[r2SCAN+U] Cl7Fe2Fr [Aea2]: net spin moment = 0.00 Bohr magnetons per atom
[r2SCAN meta-GGA] O4Se2SrV2 [P-1] (remark: the magnetic order is undecided): net spin moment = 0.33 Bohr magnetons per atom
[r2SCAN+U] F3HMg4MnO17P4V3 [P1]: net spin moment = 0.00 Bohr magnetons per atom
[r2SCAN+U] Ni2MoO6 [P1]: net spin moment = 0.00 Bohr magnetons per atom